| crystal | space group | functional | remark | result |
|---|---|---|---|---|
| Al-Cu compound AlCu | P-6m2 | PBE | - | lowest Γ-point phonon frequency excluding acoustic modes (imaginary reported as negative) 170.8 cm^-1 |
| B1 C1 Ce1 | I4mm | PET-OMat-S (machine-learned potential) | - | E_f 0.05 eV per atom |
| tungsten ruthenium iridium oxide (WRuIr2O8) | Cmmm | MACE-MPA-0 (machine-learned potential) | - | bulk modulus B_0 244 GPa |
| calcium gallium oxide (CaGa4O7) | C2/c | PBE | doubtful | reciprocal of the direction-averaged inverse hole effective mass 1.774 mₑ |